Relaxed structures from a DFT study of the reaction GeH3SiH3(g) → GeH2SiH3* + H* (dissociative adsorption) at neighbouring atoms of two dimers in one row (bare Ge and bare Ge) on clean Ge(001)-2×1

They can include metastable forms and reference structures, such as a clean host or a free molecule. Learned potentials proposed many of the starting structures, and made any amorphous part.

A slab (Ge113H38Si), relaxed in r2SCAN+rVV10 with the first 64 atoms held:
152
Lattice="16.001 0 0 0 16.001 0 0 0 27.5" pbc="T T F"
H 2 0.829 6
H 6 0.829 6
H 10.001 0.829 6
H 14.001 0.829 6
H 2 3.171 6
H 6 3.171 6
H 10.001 3.171 6
H 14.001 3.171 6
H 2 4.829 6
H 6 4.829 6
H 10.001 4.829 6
H 14.001 4.829 6
H 2 7.171 6
H 6 7.171 6
H 10.001 7.171 6
H 14.001 7.171 6
H 2 8.83 6
H 6 8.83 6
H 10.001 8.83 6
H 14.001 8.83 6
H 2 11.172 6
H 6 11.172 6
H 10.001 11.172 6
H 14.001 11.172 6
H 2 12.83 6
H 6 12.83 6
H 10.001 12.83 6
H 14.001 12.83 6
H 2 15.172 6
H 6 15.172 6
H 10.001 15.172 6
H 14.001 15.172 6
Ge 2 2 7
Ge 6 2 7
Ge 10.001 2 7
Ge 14.001 2 7
Ge 2 6 7
Ge 6 6 7
Ge 10.001 6 7
Ge 14.001 6 7
Ge 2 10.001 7
Ge 6 10.001 7
Ge 10.001 10.001 7
Ge 14.001 10.001 7
Ge 2 14.001 7
Ge 6 14.001 7
Ge 10.001 14.001 7
Ge 14.001 14.001 7
Ge 0 2 8.414
Ge 4 2 8.414
Ge 8.001 2 8.414
Ge 12.001 2 8.414
Ge 0 6 8.414
Ge 4 6 8.414
Ge 8.001 6 8.414
Ge 12.001 6 8.414
Ge 0 10.001 8.414
Ge 4 10.001 8.414
Ge 8.001 10.001 8.414
Ge 12.001 10.001 8.414
Ge 0 14.001 8.414
Ge 4 14.001 8.414
Ge 8.001 14.001 8.414
Ge 12.001 14.001 8.414
Ge 4.066 0 9.824
Ge 7.989 0 9.825
Ge 12.063 0 9.824
Ge 15.988 0 9.826
Ge 4.015 4 9.826
Ge 7.94 4.001 9.825
Ge 12.016 3.997 9.82
Ge 15.937 4.001 9.824
Ge 4.064 8 9.823
Ge 7.988 8.001 9.823
Ge 12.061 8.001 9.822
Ge 15.984 8 9.823
Ge 4.014 12.001 9.825
Ge 7.94 12.001 9.825
Ge 12.012 12.003 9.822
Ge 15.934 12.002 9.822
Ge 2.035 0 11.145
Ge 10.033 0 11.148
Ge 1.968 4 11.145
Ge 9.976 3.997 11.142
Ge 2.029 7.997 11.138
Ge 10.032 8.001 11.144
Ge 1.964 12.001 11.14
Ge 9.973 11.999 11.146
Ge 6.033 0.001 11.331
Ge 14.03 0.001 11.33
Ge 5.972 4.003 11.332
Ge 13.968 4 11.327
Ge 6.03 8.001 11.328
Ge 14.027 8 11.326
Ge 5.971 12 11.331
Ge 13.966 12.003 11.327
Ge 1.999 2 12.536
Ge 10 1.999 12.538
Ge 1.998 6.002 12.534
Ge 9.997 5.994 12.519
Ge 1.987 9.997 12.523
Ge 9.989 10.003 12.531
Ge 1.998 13.998 12.534
Ge 10 14 12.535
Ge 6.002 2.002 12.792
Ge 13.995 2.002 12.79
Ge 6.004 6.005 12.795
Ge 13.986 6 12.787
Ge 6 9.999 12.791
Ge 13.983 10.002 12.783
Ge 6.002 14 12.793
Ge 13.996 14.002 12.791
Ge 3.915 1.874 14.129
Ge 11.911 1.874 14.134
Ge 0.082 2.13 14.127
Ge 8.086 2.133 14.135
Ge 0.076 5.866 14.12
Ge 8.112 5.874 14.096
Ge 3.913 6.132 14.129
Ge 11.9 6.143 14.125
Ge 3.899 9.876 14.107
Ge 11.9 9.861 14.127
Ge 0.071 10.137 14.117
Ge 8.098 10.126 14.111
Ge 0.083 13.873 14.127
Ge 8.087 13.871 14.133
Ge 3.914 14.133 14.129
Ge 11.911 14.133 14.131
Ge 0.983 0.001 14.914
Ge 8.987 0.002 14.921
Ge 3.012 4.002 14.916
Ge 11.007 4.009 14.907
Ge 0.955 8.004 14.901
Ge 3.009 12.004 14.911
Ge 11.013 11.998 14.904
Ge 8.94 7.999 15.024
Ge 3.374 0.003 15.74
Ge 11.379 0.002 15.744
Ge 0.619 4.002 15.739
Ge 8.62 4.02 15.729
Ge 3.341 8.013 15.714
Ge 0.617 11.999 15.739
Ge 8.63 11.988 15.728
Ge 11.402 8.002 15.774
H 6.165 6.793 16.691
H 5.61 10.555 16.674
H 8.285 8.059 16.807
Ge 6.914 7.776 17.58
Si 5.883 9.876 17.964
H 4.62 9.643 18.704
H 7.399 7.071 18.844
H 6.813 10.685 18.786

A slab (Ge113H38Si), relaxed in r2SCAN+rVV10 with the first 64 atoms held:
152
Lattice="16.001 0 0 0 16.001 0 0 0 27.5" pbc="T T F"
H 2 0.829 6
H 6 0.829 6
H 10.001 0.829 6
H 14.001 0.829 6
H 2 3.171 6
H 6 3.171 6
H 10.001 3.171 6
H 14.001 3.171 6
H 2 4.829 6
H 6 4.829 6
H 10.001 4.829 6
H 14.001 4.829 6
H 2 7.171 6
H 6 7.171 6
H 10.001 7.171 6
H 14.001 7.171 6
H 2 8.83 6
H 6 8.83 6
H 10.001 8.83 6
H 14.001 8.83 6
H 2 11.172 6
H 6 11.172 6
H 10.001 11.172 6
H 14.001 11.172 6
H 2 12.83 6
H 6 12.83 6
H 10.001 12.83 6
H 14.001 12.83 6
H 2 15.172 6
H 6 15.172 6
H 10.001 15.172 6
H 14.001 15.172 6
Ge 2 2 7
Ge 6 2 7
Ge 10.001 2 7
Ge 14.001 2 7
Ge 2 6 7
Ge 6 6 7
Ge 10.001 6 7
Ge 14.001 6 7
Ge 2 10.001 7
Ge 6 10.001 7
Ge 10.001 10.001 7
Ge 14.001 10.001 7
Ge 2 14.001 7
Ge 6 14.001 7
Ge 10.001 14.001 7
Ge 14.001 14.001 7
Ge 0 2 8.414
Ge 4 2 8.414
Ge 8.001 2 8.414
Ge 12.001 2 8.414
Ge 0 6 8.414
Ge 4 6 8.414
Ge 8.001 6 8.414
Ge 12.001 6 8.414
Ge 0 10.001 8.414
Ge 4 10.001 8.414
Ge 8.001 10.001 8.414
Ge 12.001 10.001 8.414
Ge 0 14.001 8.414
Ge 4 14.001 8.414
Ge 8.001 14.001 8.414
Ge 12.001 14.001 8.414
Ge 4.06 -0.001 9.827
Ge 7.986 0 9.827
Ge 12.065 0 9.825
Ge 15.987 0.004 9.819
Ge 4.011 4 9.825
Ge 7.934 4.001 9.825
Ge 12.013 4 9.826
Ge 15.938 4 9.823
Ge 4.06 8.001 9.826
Ge 7.986 8.001 9.826
Ge 12.065 8 9.823
Ge 15.986 7.997 9.819
Ge 4.015 12 9.823
Ge 7.938 12.001 9.823
Ge 12.02 12.002 9.822
Ge 15.941 12.001 9.82
Ge 2.023 0.003 11.143
Ge 10.034 0 11.147
Ge 1.967 3.999 11.148
Ge 9.965 4.001 11.146
Ge 2.022 7.996 11.141
Ge 10.034 8.004 11.144
Ge 1.969 12 11.139
Ge 9.974 12.004 11.137
Ge 14.036 0.001 11.327
Ge 5.968 4 11.332
Ge 13.971 3.999 11.33
Ge 6.029 8.003 11.332
Ge 14.035 7.998 11.326
Ge 5.973 12 11.329
Ge 13.976 12.002 11.327
Ge 6.029 15.997 11.334
Ge 2 2 12.538
Ge 10.002 2.001 12.537
Ge 1.999 5.999 12.536
Ge 10.001 6.004 12.535
Ge 1.999 9.993 12.516
Ge 10.011 10.009 12.528
Ge 2 14.006 12.517
Ge 10.009 13.997 12.535
Ge 5.999 1.998 12.792
Ge 14.007 1.999 12.79
Ge 5.998 6.002 12.794
Ge 14.005 5.999 12.79
Ge 6 10.003 12.793
Ge 14.02 9.998 12.782
Ge 5.999 13.995 12.798
Ge 14.024 14.003 12.787
Ge 3.914 1.868 14.134
Ge 11.919 1.873 14.127
Ge 0.09 2.126 14.135
Ge 8.086 2.127 14.131
Ge 0.087 5.866 14.131
Ge 8.085 5.867 14.131
Ge 3.913 6.133 14.134
Ge 11.917 6.129 14.126
Ge 3.884 9.876 14.085
Ge 11.934 9.863 14.114
Ge 0.1 10.141 14.126
Ge 8.102 10.124 14.117
Ge 0.106 13.857 14.131
Ge 8.097 13.87 14.13
Ge 3.883 14.127 14.091
Ge 11.935 14.14 14.119
Ge 8.993 0 14.918
Ge 3.014 4 14.921
Ge 11.016 4.001 14.915
Ge 0.984 8.001 14.898
Ge 8.993 7.994 14.915
Ge 11.072 12.001 14.904
Ge 0.998 15.994 14.907
Ge 3.044 12 15.024
H 5.933 12.127 15.527
Ge 11.387 0.001 15.74
Ge 0.623 3.998 15.745
Ge 8.625 3.998 15.743
Ge 3.367 8.021 15.719
Ge 11.387 8.002 15.737
Ge 8.687 11.993 15.717
Ge 3.383 15.983 15.73
Ge 0.587 11.994 15.79
H 3.899 11.912 16.775
H 6.501 8.927 16.87
Si 5.451 11.962 16.913
H 5.698 13.191 17.704
Ge 6.143 9.943 17.95
H 5.033 9.379 18.825
H 7.371 10.233 18.803

A slab (Ge113H38Si), relaxed in r2SCAN+rVV10 with the first 64 atoms held:
152
Lattice="16.001 0 0 0 16.001 0 0 0 27.5" pbc="T T F"
H 2 0.829 6
H 6 0.829 6
H 10.001 0.829 6
H 14.001 0.829 6
H 2 3.171 6
H 6 3.171 6
H 10.001 3.171 6
H 14.001 3.171 6
H 2 4.829 6
H 6 4.829 6
H 10.001 4.829 6
H 14.001 4.829 6
H 2 7.171 6
H 6 7.171 6
H 10.001 7.171 6
H 14.001 7.171 6
H 2 8.83 6
H 6 8.83 6
H 10.001 8.83 6
H 14.001 8.83 6
H 2 11.172 6
H 6 11.172 6
H 10.001 11.172 6
H 14.001 11.172 6
H 2 12.83 6
H 6 12.83 6
H 10.001 12.83 6
H 14.001 12.83 6
H 2 15.172 6
H 6 15.172 6
H 10.001 15.172 6
H 14.001 15.172 6
Ge 2 2 7
Ge 6 2 7
Ge 10.001 2 7
Ge 14.001 2 7
Ge 2 6 7
Ge 6 6 7
Ge 10.001 6 7
Ge 14.001 6 7
Ge 2 10.001 7
Ge 6 10.001 7
Ge 10.001 10.001 7
Ge 14.001 10.001 7
Ge 2 14.001 7
Ge 6 14.001 7
Ge 10.001 14.001 7
Ge 14.001 14.001 7
Ge 0 2 8.414
Ge 4 2 8.414
Ge 8.001 2 8.414
Ge 12.001 2 8.414
Ge 0 6 8.414
Ge 4 6 8.414
Ge 8.001 6 8.414
Ge 12.001 6 8.414
Ge 0 10.001 8.414
Ge 4 10.001 8.414
Ge 8.001 10.001 8.414
Ge 12.001 10.001 8.414
Ge 0 14.001 8.414
Ge 4 14.001 8.414
Ge 8.001 14.001 8.414
Ge 12.001 14.001 8.414
Ge 4.062 0 9.823
Ge 7.988 0 9.824
Ge 12.062 0 9.824
Ge 15.986 0 9.825
Ge 4.012 4 9.824
Ge 7.94 4.001 9.825
Ge 12.015 3.998 9.823
Ge 15.937 4 9.824
Ge 4.062 8 9.823
Ge 7.989 8.001 9.824
Ge 12.062 8 9.823
Ge 15.987 8.001 9.825
Ge 4.014 12 9.825
Ge 7.942 12 9.826
Ge 12.018 12.003 9.821
Ge 15.938 12 9.825
Ge 2.031 0 11.144
Ge 10.032 0.001 11.147
Ge 1.967 4 11.145
Ge 9.973 3.999 11.145
Ge 2.032 8.002 11.145
Ge 10.033 8.003 11.146
Ge 1.968 11.999 11.146
Ge 9.979 12.002 11.141
Ge 6.03 0.002 11.327
Ge 14.029 -0.001 11.331
Ge 5.97 4 11.328
Ge 13.969 4.001 11.33
Ge 6.03 8.001 11.327
Ge 14.028 8.001 11.329
Ge 5.971 11.999 11.329
Ge 13.97 11.998 11.332
Ge 1.998 2 12.535
Ge 9.999 1.999 12.538
Ge 1.997 6.002 12.534
Ge 9.994 5.997 12.526
Ge 2 10 12.538
Ge 9.999 10.009 12.525
Ge 1.998 14.001 12.533
Ge 10.001 14 12.532
Ge 5.999 2.001 12.789
Ge 13.996 2 12.791
Ge 5.998 6.001 12.788
Ge 13.99 6.001 12.791
Ge 6.002 9.999 12.789
Ge 13.989 9.998 12.794
Ge 5.996 14.002 12.786
Ge 13.997 14 12.792
Ge 3.912 1.873 14.128
Ge 11.91 1.872 14.134
Ge 0.083 2.127 14.128
Ge 8.083 2.132 14.132
Ge 0.081 5.87 14.126
Ge 8.097 5.865 14.099
Ge 3.911 6.129 14.127
Ge 11.901 6.135 14.126
Ge 3.917 9.873 14.131
Ge 11.901 9.86 14.136
Ge 0.081 10.127 14.128
Ge 8.106 10.125 14.094
Ge 0.085 13.87 14.128
Ge 8.083 13.876 14.119
Ge 3.911 14.131 14.127
Ge 11.909 14.127 14.132
Ge 8.984 0.002 14.916
Ge 3.012 4.001 14.914
Ge 11.005 4.004 14.905
Ge 0.98 7.998 14.917
Ge 3.014 12.002 14.914
Ge 11.01 11.995 14.909
Ge 0.984 15.999 14.915
Ge 8.928 7.995 15.011
Ge 3.376 0.001 15.739
Ge 11.375 -0.001 15.742
Ge 0.621 4 15.739
Ge 8.618 4.013 15.73
Ge 3.374 8 15.739
Ge 0.623 11.998 15.738
Ge 8.614 11.999 15.71
Ge 11.384 7.991 15.768
H 8.079 7.856 16.705
H 6.382 9.582 17.147
Ge 7.461 8.775 17.854
H 10.321 10.205 17.855
H 6.822 7.73 18.763
Si 9.242 9.99 18.845
H 8.715 11.279 19.347
H 9.757 9.175 19.974
